DFT results

Q: What does transition-state theory on rev-vdW-DF2//r²SCAN+rVV10 give for the reaction CCTBA → Co2(CO)5(C6H10)* + CO (CCTBA = dicobalt hexacarbonyl tert-butylacetylene) at a full inhibitor layer of (dimethylamino)trimethylsilane (bound by SiMe3(NMe2) + H* → SiC3H9* + C2H7N; 2.8 per nm²), less one molecule per cell, on OH-terminated amorphous SiO₂ (4.1 OH nm⁻²) (in-plane cell area 1.45 nm², pressure of the gas 10 Pa) (remark: not checked against measurements; from a constrained structure, not a true saddle; one patch of a glass that a learned potential made; the slab has a lower form; with estimated vibrations)?
A: The log10(r_net / s⁻¹) per site at 150 °C, competing reactions neglected is -10.5, the log10(r_net / s⁻¹) per site at 250 °C, competing reactions neglected is -8.6 and the log10(r_net / s⁻¹) per site at 350 °C, competing reactions neglected is -7.3.

Task: estimate the optB88-vdW//r²SCAN+rVV10 result for the reaction Ru(EtCp)2 → C14H17Ru* + H* (by C-H scission; Ru(EtCp)2 = bis(ethylcyclopentadienyl)ruthenium) at a full inhibitor layer of butanethiol (bound by BuSH → C4H9S* + ½ H2; 6.1 per nm²), less one molecule per cell, on bare tungsten(110) (lateral cell area: 1.48 nm²) (remark: not checked against measurements; an unconfirmed saddle; the reference layer relaxed to a lower form).
Answer: transition-state energy referenced to the reactants at infinite separation 0.81 eV, activation barrier relative to the adsorbed state 1.60 eV and shift of the transition-state energy by the inhibitor, inhibited less uninhibited surface, each at its best site 3.93 eV